Computed values

| formula | space group | case | functional | remark | zinc-67 nuclear quadrupole coupling constant (NQCC) [MHz] | Voronoi spin population of the atom [electrons] |
|---|---|---|---|---|---|---|
| InGaZnO4 | P2/m | Al on Zn's site next to Li on Zn's site, Ga and Zn ordered in rows, charge +1, spin 1/2, about C1 symmetry, nucleus: Zn with 4 O at 1.96 to 2.04 Å, 2.04 Å from the atom with the most spin | PBEsol on HSE06 geometries | - | 9.58 | 0.011 |
| wurtzite zinc oxide | - | nearest-neighbor S_O–Cu_Zn pair, charge +1, spin 1, about Cs symmetry, nucleus: Zn with 4 O at 1.94 to 2.03 Å, 3.03 Å from the atom with the most spin | PBEsol on HSE06 geometries | another electronic state than HSE06's | 13.3 | 0.009 |
| bixbyite indium(III) oxide | No. 206 | nearest-neighbor Zn_In–Zn_In pair, charge -1, spin 1/2, on the In site with 6 O at a mean 2.18 Å and the In site with 6 O at a mean 2.19 Å, about C1 symmetry, nucleus: Zn with 5 O at 2.05 to 2.16 Å, part of the defect, 2.58 Å from the atom with the most spin | PBEsol on HSE06 geometries | this charge is never the stable one | 17.4 | 0.016 |
| hexagonal lanthana | - | Zn_La defect, charge +2, spin 3/2, about C3v symmetry, nucleus: Zn with 4 O at 2.00 to 2.06 Å, part of the defect, 3.36 Å from the atom with the most spin | DD-PBE0 on HSE06 geometries | a lower, rearranged state exists; the ground state is unsure | 19.9 | -0.008 |